First-principles data

Crystal & Space group & System & Theory & Remark & Result & experimental value \\
\hline
ScPdIn$_{2}$ & - & thin film exposing the (001) face, about 11 Å thick (on the ordered crystal's own axes), with Al for the outermost In & PBEsol & - & E$_{vac}$ − E$_{F}$ 4.1 eV & - \\
SnGe5S3Te3 & P1 & Li substituting for Ge (site 3 of 5), 1 in 10 & rev-vdW-DF2 & doubtful: it includes the strain energy of another functional's geometry & substitution energy -1.4 eV & - \\
MoGeO$_{4}$ & I4$_{1}$md & neutral Ge vacancy defect (VGe), 24-atom cell & HSE12 & - & net μ$_{spin}$ per cell 4 μ_B; max. atomic spin moment m$_{s}$ 1.250 μ_B & - \\
AuIn & P6$_{3}$/mmc & - & PBEsol & - & formation energy -0.2 eV per atom & AuIn (phase not stated): formation enthalpy = -10.8 kcal/mol (298.15 K) \\
SrAgIn$_{2}$Sn & I4mm & - & PET-OMat-S (machine-learned potential) & - & frequency of the lowest Γ-point optical mode (negative values denote imaginary frequencies) 43.46 1/cm & - \\
NaYPO$_{4}$F & C2/m & Hf-for-Y substitution (HfY), 1 in 4 & r2SCAN+D3(BJ) & - & net μ$_{spin}$ per cell 1 μ_B & - \\
SrLa$_{4}$Pt$_{4}$ (100) surface & I4/m & 9.5 Å film & r2SCAN & - & avg. NN distance r$_{NN}$ 2.876 Å; geometric slab thickness excluding atomic radii 8.288 Å; minimum distance between any two atoms 2.818 Å & - \\
Sr$_{2}$UCoO$_{6}$ & Fm$\bar{3}$m & - & PBEsol & - & isotropic shear modulus μ (Hill approximation) 47.02 GPa; VRH Young's modulus 126.7 GPa; elastic constant C$_{11}$ 224.6 GPa; elastic constant C$_{12}$ 95.88 GPa; elastic constant C$_{44}$ 38.04 GPa; highest Γ-point phonon frequency of the simulation cell 724.5 1/cm & - \\
CuTaNbSb$_{3}$ & I2$_{1}$2$_{1}$2$_{1}$ & - & PBEsol & - & electronic DOS in a window of about ±0.4 eV centered on the Fermi energy 0.546 states/eV per atom; enthalpy of mixing ΔH$_{mix}$ from the P$\bar{4}$m2 end members CuNb$_{2}$Sb$_{3}$ and CuTa$_{2}$Sb$_{3}$ -1.226 meV atom⁻¹ & - \\
ordered Ta$_{0.75}$Nb$_{0.25}$CoP & Pm & - & SOGGA11 & - & electronic DOS in a window of about ±0.4 eV centered on the Fermi energy 0.719 states/eV per atom; enthalpy of mixing ΔH$_{mix}$ from the Pnma end members TaCoP and NbCoP -2.121 meV atom⁻¹ & - \\
ZrSnPt3Se10 & P3m1 & Br substituting for Se (site 7 of 10), 1 in 30 & vdW-DF2 & - & substitution energy 0.1 eV & - \\
Ba$_{4}$As & I4/m & neutral As vacancy defect (VAs), 25-atom cell & SOGGA11 & - & electronic DOS in a window of about ±0.4 eV centered on the Fermi energy 1.169 states/eV per atom & - \\